Calculated properties

an independent-particle absorption spectrum (r2SCAN, shifted to HSE06's gap) gives SbI2F (#44) (remark: by direct transitions alone, 0.16 eV above the indirect gap) a photon energy at which absorption reaches 1 per μm of 2.83 eV.
vdW-DF-cx gives NbS2ICl (P-1) a magnetic moment of 0.00 μB/atom.